Calculated properties

compound, functional, remark, pairing energy for neutral pair from neutral constituents (energy cost of separating the pair) [eV]
Mo on S's site beside a vacancy of S in the same plane in free-standing monolayer 2H-MoS2, r²SCAN+rVV10, not checked against measurements, 0.52
"2N_S (adjacent sites, opposite S planes) in freestanding 1L 2H-WS₂", HSE, not checked against measurements, 0.28